{"formula": "MgSc2O4", "sg": "Cmce", "xc": "DD-PBE0", "computed smallest direct gap [eV]": 6.034}